DFT results

HSE06 run on h-BN, (Si_{B} + C_{B}) complex, at the measured lattice, charge +1, spin 1/2, about C1 symmetry, nucleus: B with 3 N at 1.41 to 1.51 Å, 2.62 Å from the atom with the most spin (remark: in a test radical the isotropic part was over 25% off the all-electron value) finished: principal ¹¹B hyperfine value (smallest in size) = -1.13 MHz, principal ¹¹B hyperfine value (middle in size) = -2.33 MHz, principal ¹¹B hyperfine value (largest in size) = -3.57 MHz, core-polarization part of the isotropic ¹¹B hyperfine coupling = -0.21 MHz